{"formula": "WK2O3S", "sg": "C2/m", "case": "neutral O monovacancy (2-fold site), 28-atom cell, from the pure elements", "xc": "HSE", "formation enthalpy [eV]": 4.9}
{"formula": "TcSrO3", "sg": "Imma", "case": "neutral O monovacancy (4-fold site), 30-atom cell, from the pure elements", "xc": "MACE-MPA-0 (machine-learned potential)", "formation enthalpy [eV]": 4.5}
{"formula": "Pt5ScP", "sg": "P4/mmm", "case": "neutral antisite Sc on the Pt sublattice (11-fold site), 28-atom cell, from the pure elements", "xc": "HSE", "remark": "doubtful: it includes the strain energy of another functional's geometry", "formation enthalpy [eV]": -0.3}
{"formula": "Au3Ag7In2", "sg": "P3m1", "case": "neutral In vacancy (next to 3 Ag, 3 Au and 6 In), 48-atom cell, from the pure elements", "xc": "r²SCAN", "remark": "doubtful", "formation enthalpy [eV]": -0.2}